Computed values

orthorhombic BaInSe2Br in C222_1; r²SCAN+rVV10; calculated density: 4.81 g/cm³; energy above the convex hull of competing phases: 72 meV atom⁻¹; cohesion energy: 3.92 eV/atom
triclinic molybdenum pentachloride in P-1; r²SCAN+U+rVV10; calculated density: 3.04 g/cm³; energy above the convex hull of competing phases: -13 meV atom⁻¹ [expt.: MoCl5 (monoclinic, C2/m): density = 2.93 g/cm³ (298 K)]
tetragonal Na2InAlS4 in I-4; r²SCAN+rVV10; calculated density: 2.75 g/cm³; cohesion energy: 3.85 eV/atom
rhombohedral Zr3B4S in R-3m; PBE; calculated density: 6.00 g/cm³; energy above the convex hull of competing phases: 79 meV atom⁻¹; cohesion energy: 6.93 eV/atom; electronic DOS g(EF): 0.19 per eV per atom